## tetragonal In5GaP6 [#115], [001] axis strained uniaxially by +2%
PET-OMat-S+D3(BJ) (machine-learned potential) results
E(ε) − E(0): 1.826 meV/atom
uniaxial tensile stress (negative in compression): 1.232 GPa

## tetragonal ZrGeSi2O8 [#82], (001)-plane biaxial strain: +1.5%, cell clamped out of plane
rigid-ion Morse (force field) results
E(ε) − E(0): 9.241 meV/atom
average in-plane stress (tensile positive): 9.659 GPa

## orthorhombic FeTeSe [#31], uniaxial strain ∥ [010]: +1.5%, transverse dimensions constant
PBEsol results
E(ε) − E(0): 2.560 meV/atom
uniaxial tensile stress (negative in compression): 3.085 GPa

## tetragonal Cu8O3S [#111], uniaxial strain ∥ [110]: +2%, transverse dimensions constant
MACE-MPA-0+D3(BJ) (machine-learned potential) results
remark: doubtful: it relaxed to a cell whose proportions differ from the given one's by over 8%
E(ε) − E(0): 1.427 meV/atom
uniaxial tensile stress (negative in compression): 1.587 GPa